Calculated properties

| crystal | case | theory | remark | outward translational energy of desorbed Cl2(SiH) (estimated, 5.333 eV recoil) [eV] |
|---|---|---|---|---|
| (100) face of silicon, 2×1 reconstructed and covered with one hydrogen per dimer atom, after gaining 2.5 HCl units per square nanometer | recoil ejection of Cl from the surface, 1.18 nm² slab at 0 K, outermost Cl launched along the outward normal, 1 bond to substrate Si | r2SCAN molecular dynamics | not checked against measurements | 0.28 |